Calculated properties

Crystal & Space group & Theory & Remark & Result \\
\hline
AgOSc2Y & P4/mmm & r2SCAN meta-GGA & - & yttrium 4d density of states at the Fermi energy per eV per yttrium atom 1.01; scandium 3d density of states at the Fermi energy per eV per scandium atom 1.28; silver 4d density of states at the Fermi energy per eV per silver atom 0.086; oxygen 2p density of states at the Fermi energy per eV per oxygen atom 0.011 \\
Cd2ZnSnF8 & Cmmm & r2SCAN meta-GGA & - & hole mass along the b-axis 0.96 m_0; m*h,∥c 2.1 m_0; effective hole mass parallel to a 11 m_0 \\
AlInTe3 & P2_1/c & r2SCAN+rVV10 shifted to the HSE06 gap & - & long-wavelength index of refraction 2.92; electronic part of the relative permittivity (εel) 8.51; n(589 nm) 3.59; long-wavelength refractive-index anisotropy 0.118; refractive-index anisotropy at 589 nm 0.529; direct absorption onset at α = 1 μm⁻¹ 1.80 eV \\
InRuScY & P4mm & r2SCAN meta-GGA & - & dip position in the reflection spectrum 410 nm; reflectance at the dip 45 % \\
Ca3CrN4 & Pmn2_1 & r2SCAN meta-GGA & elastically unstable & calculated density 3.06 g/cm^3 \\
Al2GaHf3NiPd2 & Amm2 & r2SCAN meta-GGA & - & ρλ product along the least favorable axis 257 ×10⁻¹⁶ Ω m² \\
CuFe3Ge2Zr3 & P-62m & r2SCAN meta-GGA & - & net magnetization 0.8 μB per atom \\
Pd6SnY12 & Im-3 & r2SCAN meta-GGA & metallic, and in good metals electrons carry most of the heat & Pugh's ductility index (B/G) 2.62; longitudinal sound velocity vL 3.97 km s⁻¹; S-wave velocity VS 1.99 km s⁻¹; average sound velocity 2.24 km s⁻¹; Debye temperature (ΘD) 224 K; κL,min 0.50 W/m-K \\
Mg3Y2 & P4/mmm & r2SCAN meta-GGA & - & n(Y 4d) per atom summed over filled states 2.5; occupied Y 4d band centre relative to EF -1.11 eV \\
Pd5ScZn4 & P4/mmm & r2SCAN meta-GGA & - & mean Bader charge on scandium atoms 1.59 e; mean Bader charge on palladium atoms -0.67 e; mean Bader charge on zinc atoms 0.44 e \\
CdCuF6 & R-3 & r2SCAN meta-GGA & - & mean Bader charge on copper atoms 1.84 e; mean Bader charge on cadmium atoms 1.62 e; mean Bader charge on fluorine atoms -0.58 e \\
CrRuO4 & Cmmm & r2SCAN+U & - & heat of formation -1.7 eV atom⁻¹ \\